First-principles data

crystal & symmetry & method & compression modulus [GPa] \\
\hline
MoSi2C3 & #156 & HSE06 & 235 \\